1. gaseous OsF5⁺, triplet, cation of: osmium pentafluoride: ωB97X-D3(BJ) shortest Os-F distance (center to ligand) 1.763 Å, longest Os-F distance (center to ligand) 1.829 Å, smallest F-Os-F angle 90 degrees, largest F-Os-F angle 180 degrees
2. reaction of adsorbed cyclo[CH(O)CH<sub>2</sub>CH<sub>2</sub>CHCHCH] with adsorbed O to adsorbed cyclo[CH(O)CH<sub>2</sub>CHCHCHCH] and OH on Ru(10-15): harmonic transition-state theory on RPBE//rev-vdW-DF2 log10 of the forward rate constant in s⁻¹ (200 °C, per site at unit coverages) -1.1, log10 of the forward rate constant in s⁻¹ (300 °C, per site at unit coverages) 1.4, log10 of the forward rate constant in s⁻¹ (400 °C, per site at unit coverages) 3.2, log10 of the backward rate constant in s⁻¹ (300 °C, per site at unit coverages) 1.1
3. Si(100)-(2×1), with one NH2 and one H on each dimer, and every NH2 on the same side of the row, O atom (in ClMoO2; bonded to Mo; one of 2 alike) of the adsorbed product of the step N-H* + MoO2Cl2 → N-MoO2Cl* + HCl, coverage 0.85 per nm²: r²SCAN on r²SCAN+rVV10 geometries (remark: the product may have lower forms; less sure, as electrons probably drifted into a level that the hole pulls down) Bader charge of O (with the core hole, counting its charge) -0.58 e, adsorbate's gain of Bader electrons with the core hole (which overstates the charge transfer) 0.41
4. hydrolytic cleavage of the silicon–oxygen bond of the SiO<sub>2</sub> model compound Si(OSiH<sub>3</sub>)<sub>3</sub>-OSiH<sub>3</sub> by H<sub>3</sub>O⁺ in aqueous acid, explicit solvation by 3 further H2O, 1 mol dm⁻³ etchant, by an associative mechanism: LC-ωPBE-D3(BJ)/SMD//B3LYP-D4 (remark: this method missed its lab check; the vibrations don't confirm a saddle; probably too high, as the hydronium must stay beside the bond) Gibbs energy barrier at 25 °C (largest rise from the reactants or any minimum reached first) 97.9 kJ/mol, log10 of the Eyring rate per bond in s⁻¹ (25 °C, 1 mol/L of etchant) -4.4
5. NH3 adsorbed on Si0.5Ge0.5(100)-(2×1), with one H on each dimer atom, coverage 0.82 per nm², intact: rev-vdW-DF2//r²SCAN+rVV10 (remark: not checked against measurements; one random arrangement of the alloy) adsorption energy (negative if bound) -0.25 eV
6. gaseous SbMe(SMe), name: (methanethiolato)(methyl)antimony: ωB97M-V//ωB97X-D3(BJ) (remark: not checked against measurements) adiabatic ionization energy 7.03 eV
7. one Au atom on suspended single-layer 1H-WSe<sub>2</sub> with a pair of neighbouring V_Se in the upper face: HSE06+rVV10 on r²SCAN+rVV10 geometries (remark: the same calculation in r2SCAN+rVV10 missed its lab check) binding energy (at its deepest site, against the free atom, positive if bound) 3.31 eV, energy relative to the free atom (at the transition state for passing through) 1.45 eV, energy relative to an adatom on the pristine sheet (at its deepest site) -2.50 eV, energy relative to an adatom on the pristine sheet (at the transition state for passing through) 2.26 eV
8. the reaction MoCp2* → Mo(Cp)* + (Cp)* on Mo(321): harmonic transition-state theory on optB88-vdW//rev-vdW-DF2 (remark: the same calculation in rev-vdW-DF2 missed its lab check on barriers; the barrier may be too low, as DFT didn't follow the whole path) log10 of the forward rate constant in s⁻¹ (200 °C) 10.3, log10 of the forward rate constant in s⁻¹ (300 °C) 10.8, log10 of the forward rate constant in s⁻¹ (400 °C) 11.1, log10 of the backward rate constant in s⁻¹ (300 °C, per site at unit coverages) 6.0
9. dissociation of gaseous SeBr into Se and Br atoms: ωB97M-V//ωB97X-D3(BJ) (remark: not checked against measurements) bond dissociation energy at 0 K 2.24 eV
10. aqueous cleavage of the Sn-O bond of Sn(CH3)(OH)2-OSn(OH)2CH3 (a cluster model of a tin-oxo resist) by oxalic acid, extra explicit H2O: 3, etchant: 1 mol/L, path: alternative to lowest found, mechanism: metal binds incoming group first: LC-ωPBE-D3(BJ)/SMD//B3LYP-D4 (remark: this method missed its lab check; rough, as a constrained structure stands in for a saddle; the metal has fewer neighbors than in many solids, so may react far more easily than its film; the metal may hold too few waters; ωB97M-V's barriers on metals are below measured ones; forms with a further bridge, which can be much lower, were left out) Gibbs energy barrier at 25 °C (largest rise from the reactants or any minimum reached first) 37.6 kJ/mol
11. isolated neutral Au–Tl atom pair, lowest electronic state found, classical scattering, repulsive part of the potential, Au projectile on a stationary Tl target, lab-frame energy: scalar-relativistic r²SCAN (remark: not checked against measurements) nuclear stopping cross section (at 196 eV) 607 eV Å², nuclear stopping cross section (at 589 eV) 1210 eV Å², nuclear stopping cross section (at 1964 eV) 2370 eV Å², nuclear stopping cross section (at 5891 eV) 4110 eV Å²
12. atomic O adsorbed on graphite(0001), at an adsorbate coverage of 0.77 per square nanometre: r²SCAN+rVV10 (remark: not checked against measurements) adsorption energy (negative if bound) -1.74 eV, adsorption energy (against half a free O2 molecule) 1.09 eV
13. non-crystalline Si<sub>3</sub>N<sub>4</sub> with 4.3 surface NH<sub>2</sub> and 4.3 surface NH per square nanometer, (cyclopentadienyl)trimethoxohafnium adsorbed on a full inhibitor layer of acetylacetone (enol) (bound by Hacac + NH2* → C5H7O2* + NH3; 3.4 per nm²), 1.16 nm² surface unit cell: transition-state theory on r²SCAN+rVV10 (remark: not checked against measurements; one patch of a glass that a learned potential made; the slab has a lower form; with estimated vibrations) Arrhenius activation energy of molecular desorption (250 °C) 0.76 eV, log10 of the prefactor of molecular desorption in s⁻¹ (250 °C) 18.3, log10 of the rate constant of molecular desorption in s⁻¹ (150 °C) 9.3, log10 of the rate constant of molecular desorption in s⁻¹ (250 °C) 11.0, log10 of the rate constant of molecular desorption in s⁻¹ (350 °C) 12.2
14. a-InGaZnO<sub>4</sub> (low density, 5.24 g/cc), O atom (bonded to 1 In, 1 Ga and 1 Zn; 2.94 Å from the defect) at an O vacancy (charge +2; the missing O was bonded to 1 In and 2 Ga; nearest metals Ga at 1.9 Å, Ga at 2.0 Å, In at 2.6 Å, In at 3.0 Å and Zn at 3.5 Å): HSE06 on r²SCAN geometries (remark: such values missed their lab check; a learned potential made the glass) quadrupole coupling C_Q of ¹⁷O 6.35 MHz
15. hydroxylated (-111) face of monoclinic-phase HfO<sub>2</sub> bearing 2.3 terminal and 2.3 bridging OH groups per square nanometer, surface O atom (bonded to 3 Hf, and to Ru of the adsorbate; 1.3 Å below the adsorbate-free surface's top heavy atom) beside intact adsorbed RuO4, surface concentration Γ = 0.76 nm⁻²: r²SCAN+rVV10 shortest bond length O-Hf 2.22 Å, longest bond length O-Hf 2.29 Å, bond length O-Ru (to the adsorbate) 2.14 Å
16. V_Al–O_N complex at the 180° (10-10) domain wall in wurtzite AlN, zigzag inversion domain boundary IDB*, charge state -2, defect at fractional coordinates (0.333, 0.667, 0) and (0.333, 0.667, -0.5) of the non-polar parent cell, one defect per 93 Å² of wall: LDA on r²SCAN+rVV10 geometries (remark: not checked against measurements; the defect partly reverses its neighbours; uncorrected for its images' field, which can attract the wall) binding energy to the wall (positive if they attract) 0.136 eV, size of its energy difference between the two domains 0.860 eV
17. wurtzite GaN (P6<sub>3</sub>mc), H-As pair (H<sub>i</sub>–As<sub>N</sub>), charge +1, Cs symmetry, local vibrational mode: the highest of 4, mainly a stretch of N-H: r2SCAN share of the mode's kinetic energy (on the defect's H) 0.94, share of the mode's kinetic energy (on an N 1.03 Å from the defect's H) 0.06, angle of the motion from the c axis (for the defect's H) 46 degrees
18. (111) twin interface in monoclinic ZrO<sub>2</sub>: HSE06 (remark: not checked against measurements) grain boundary energy 0.998 J/m²
19. orthorhombic Ni1 Si1 (Pnma), free-standing 2.34 nm thick (010) film, number of atomic layers: 14, T: 300 K, transport axis: [100]: r2SCAN (remark: not checked against measurements) ballistic conductance per width (Fermi level shifted by -0.2 eV) 15.8 G₀/nm, ballistic conductance per width (Fermi level shifted by -0.1 eV) 16.2 G₀/nm, ballistic conductance per width (Fermi level shifted by +0.1 eV) 17.8 G₀/nm, ballistic conductance per width (Fermi level shifted by +0.2 eV) 19.1 G₀/nm
20. the Σ25 (710)[001] symmetric tilt grain boundary in β-Sn: r2SCAN (remark: this method missed its lab check; r2SCAN puts another bulk phase lower; a lower structure may exist; sensitive to the k-points; may depend on the cell's size; the boundary is a wide layer) grain boundary energy 0.247 J/m², excess volume per area 0.11 Å
21. gas-phase dissociation Ti(NMe2)2(OH) → Ti(NMe2)(OH) + NMe2: B2GP-PLYP-D3(BJ)//ωB97X-D3(BJ) (remark: not checked against measurements) bond dissociation energy at 0 K 3.62 eV
22. the gas-phase dissociative ionization e⁻ + SnCl3(NEt2) → SnCl3 + NEt2⁺ (rearranged) + 2 e⁻: PBE0-D3(BJ)//ωB97X-D3(BJ) (remark: not checked against measurements) thermochemical threshold energy at 0 K 7.53 eV
23. the reactant complex of the gas-phase ligand exchange RhCp(CO)2 + AlH3 → RhH(CO)2 + AlH2Cp, singlet: PW6B95-D3(BJ)//ωB97X-D3(BJ) (remark: not checked against measurements) enthalpy at 298 K relative to the separated reactants -68.3 kJ/mol
24. gaseous Ta(NEtMe)3, name: tris(ethylmethylamido)tantalum: ωB97M-V without VV10//ωB97X-D3(BJ) dipole moment 0.37 D